First-principles data

Formula  Theory  Remark  Distance to the nearest Ta atom (at the easiest hop's saddle) [Å]  Height above the clean surface's outermost atom (at the easiest hop's saddle) [Å]  Bader charge (at the easiest hop's saddle) [e]  Magnitude of its Hirshfeld spin moment (at the easiest hop's saddle) [μB]
isolated Ru adatom on the single-layer Ta0.75Ru0.25/Ta(110) surface alloy  r²SCAN+rVV10  the added element's arrangement is assumed  2.33  1.79  -0.76  0.00
adsorbed Zn monomer on clean θ-TaN(0001) (Ta-terminated)  rev-vdW-DF2  -  2.64  2.15  -0.12  0.00